Computed values

crystal	space group	method	result
CaLaPt8B2	No. 191	r2SCAN meta-GGA	interband ε2 (3 eV) 15; interband ε2 (5 eV) 6.7
CoNi2Be3	No. 65	r2SCAN meta-GGA	interband ε2 (0.5 eV) 26; interband ε2 (0.75 eV) 28; interband ε2 (1 eV) 31; interband ε2 (1.25 eV) 30; interband ε2 (1.5 eV) 26; interband ε2 (2 eV) 21
SrNiPdZn	No. 160	r2SCAN meta-GGA	interband ε2 (3 eV) 6.9; interband ε2 (5 eV) 2.9
In5Se	No. 123	r2SCAN meta-GGA	interband ε2 (0.5 eV) 68; interband ε2 (0.75 eV) 85; interband ε2 (1 eV) 81; interband ε2 (1.25 eV) 75; interband ε2 (1.5 eV) 64; interband ε2 (2 eV) 24
Cu4Al3	R-3	r2SCAN meta-GGA	interband ε2 (0.5 eV) 22; interband ε2 (0.75 eV) 11; interband ε2 (1 eV) 15; interband ε2 (1.25 eV) 26; interband ε2 (1.5 eV) 35; interband ε2 (2 eV) 35
CaSn4	No. 63	r2SCAN meta-GGA	interband ε2 (0.5 eV) 152; interband ε2 (0.75 eV) 82; interband ε2 (1 eV) 57; interband ε2 (1.25 eV) 44; interband ε2 (1.5 eV) 34; interband ε2 (2 eV) 20
YZr2InN	No. 123	r2SCAN meta-GGA	interband ε2 (0.5 eV) 26; interband ε2 (0.75 eV) 20; interband ε2 (1 eV) 19; interband ε2 (1.25 eV) 18; interband ε2 (1.5 eV) 16; interband ε2 (2 eV) 21
LaCuBi2	No. 129	r²SCAN+rVV10	interband ε2 (3 eV) 17; interband ε2 (5 eV) 9.0